PbGaO(BO3) (space group Pnma), (100) surface, ending in O (out of 3 O) over B, 2 O (out of 3 O) and O, from the bulk band edges by HSE06 -> EA 3.40 eV